First-principles data

| Crystal | Space group | Case | Functional | Remark | Result | expt. |
|---|---|---|---|---|---|---|
| TiPd$_{8}$ | I4/mmm, No. 139 | - | r²SCAN | - | near-Fermi-level density of states (DOS, window half-width ≈ 0.4 eV) 0.870 states/eV per atom | - |
| Hf$_{3}$PtCu$_{2}$Zn$_{3}$ | P31m, No. 157 | C$_\text{i}$[0] center, supercell of 27 atoms | r²SCAN | - | near-Fermi-level density of states (DOS, window half-width ≈ 0.4 eV) 0.568 states/eV per atom | - |
| Ag$_{2}$PbSnCl$_{6}$ | R3, No. 146 | - | HSE06 | - | computed widest band gap in the vicinity of the Fermi level 4.055 eV; computed energy separation between the highest filled and lowest empty states 4.055 eV | - |
| Sc5Pd2Au | I4/mcm | - | vdW-DF-C09 | - | near-Fermi-level density of states (DOS, window half-width ≈ 0.4 eV) 1.184 states/eV per atom | - |
| Ra$_{2}$AsI | R-3m, No. 166 | V$_\text{I}$[0] center, 28-atom simulation cell, with respect to the elemental phases | GGA-PBEsol | - | formation energy E$_{f}$ 3.65 eV | - |
| WSi | P4/nmm, No. 129 | (001) surface, 11.2 Å thick | mBEEF | - | work function Φ 4.14 eV | - |
| BeCu2Br4 | I-42m | - | r²SCAN | - | E$_{form}$ -0.79 eV per atom | - |
| AlSiO3 | P-31m | (10-10) surface, 12.3 Å film | vdW-DF3-opt2 | - | ionisation energy 6.11 eV | - |
| Cd$_{6}$S$_{5}$Se | P31m, No. 157 | V$_\text{Cd}$[0] center (site 2 of 3), supercell of 36 atoms | DD-RSH-CAM | doubtful | total spin magnetic moment of the cell 2 μ_B | - |
| U$_{2}$SbN$_{2}$ | I4/mmm, No. 139 | (100) surface, 3.8 Å thick | r²SCAN | - | net spin moment 0.61 μ_B/atom | - |
| TaV$_{3}$Mo$_{2}$Os$_{2}$ | Pn-3m, No. 224 | - | GGA-PBEsol | - | near-Fermi-level density of states (DOS, window half-width ≈ 0.4 eV) 0.560 states/eV per atom; ΔE$_{mix}$ vs. Fm-3m Ta$_{2}$MoOs and Fm-3m V$_{2}$MoOs 42.85 meV atom⁻¹ | - |
| Mg$_{2}$AgO$_{6}$I | R3, No. 146 | Mg$_\text{i}$[0] center, supercell of 40 atoms | r2SCANh | doubtful | computed widest band gap in the vicinity of the Fermi level 1.615 eV | - |
| V$_{3}$MoRu$_{12}$ | Imm2, No. 44 | - | HSE06 | doubtful: it includes the strain energy of another functional's geometry | E$_{form}$ -0.12 eV per atom | - |
| aluminium | Fm-3m, No. 225 | (001) surface, 10.0 Å thick | rSCAN | doubtful: it includes the strain energy of another functional's geometry | surface energy γ 1.02 J/m2 | Al (fcc, Fm-3m): mean surface energy 1.169 J/m² (polycrystal, ultrasonic measurement) |
| orthorhombic IrBi3O7 | Cmcm | substitutional phosphorus on the bismuth site (4-fold site), substituted fraction x = 1/12 | GGA-PBEsol | doubtful: the cell's symmetry or starting geometry may have kept it from a lower structure | near-Fermi-level density of states (DOS, window half-width ≈ 0.4 eV) 0.317 states/eV per atom | - |
| ordered PbSnSe$_{0.5}$Te$_{1.5}$ | C2/m, No. 12 | (010) surface, 4.4 Å thick | GGA-PBEsol | - | surface energy γ 0.25 J/m2 | - |